Compound & Symmetry & Case & Functional & Remark & Result \\
\hline
t-phase HfO$_{2}$ (space group P42/nmc) with 6.25 cation% Sr and 6.25 cation% W & - & stress-free, Hf$_{28}$Sr$_{2}$W$_{2}$O$_{64}$ SQS supercell, one configuration & r2SCAN+rVV10 & the tetragonal cell is distorted, and is tetragonal only on average & crystallographic density 10.095 g/cm^3; effective phonon frequency of the polar modes 259 cm⁻¹ \\
solid C10H20ClN2Sb (SMILES CC(C)(C)[N]1C=C[N](C(C)(C)C)[Sb]1[Cl]) & - & molecular crystal, space group Pbca, 8 formula units per primitive cell & rev-vdW-DF2 & the crystal's bond lengths may be wrong, to judge by measurements & dens. 1.647 g/cm^3; minimum cell length 10.907 Å; second-shortest cell length 11.477 Å; longest cell axis length 20.969 Å; frequency of the lowest optical mode at the Γ point 10 cm⁻¹ \\
wurtzite AlN with Ca on 25% of the cation sites and Sn on 25% of the cation sites & - & stress-free, one quasi-random Al24Ca12Sn12N48 cell & r2SCAN+rVV10 & - & crystallographic density 4.268 g/cm^3; effective frequency of polar phonons polarized perpendicular to c 508 cm⁻¹; effective polar phonon frequency parallel to c 460 cm⁻¹ \\
Ta & Im$\bar{3}$m & Ar randomly substituted for Ta, c = 3.0/100 per lattice site & DFT-PBEsol & many defects may have changed form on relaxing & volumetric mass density 16.6 g/cm^3; ΔV/V$_{0}$ vs. the defect-free crystal with equal site count (uncertainty ≥ 0.5 percentage points) 0.7 % \\
solid Cr(C10H12O2)(CO)3 (C10H12O2 has SMILES CC1(c2ccccc2)OCCO1) & - & P$\bar{1}$ phase, molecular solid, 2 formula units in each primitive cell & rev-vdW-DF2 & - & dens. 1.640 g/cm^3; frequency of the lowest optical mode at the Γ point 30 cm⁻¹ \\
Mn(C$_{11}$H$_{12}$N)(CO)$_{3}$ in solid form & - & P$\bar{1}$ phase, molecular solid, 2 formula units in each primitive cell & rev-vdW-DF2 & - & dens. 1.566 g/cm^3; frequency of the lowest optical mode at the Γ point 29 cm⁻¹ \\
solid C12H24B2O4 (SMILES CC1(C)OB(B2OC(C)(C)C(C)(C)O2)OC1(C)C) & - & molecular solid, space group P21/c, 2 f.u. per primitive cell, ordered approximation to the disordered crystal & rev-vdW-DF2 & - & dens. 1.156 g/cm^3; lattice parameter along the unique axis 7.444 Å; frequency of the lowest optical mode at the Γ point 33 cm⁻¹ \\
solid Ti(C15H27N2)(C7H7) (C15H27N2 has SMILES CC(C)(C)c1nc(C(C)(C)C)c(C(C)(C)C)[n-]1, C7H7 has SMILES C1=CC=C[CH-]C=C1) & - & P21/c molecular solid, 4 f.u. in each primitive cell, hypothetical packing borrowed from the analogous zirconium compound & rev-vdW-DF2 & - & dens. 1.234 g/cm^3; lattice parameter along the unique axis 25.082 Å \\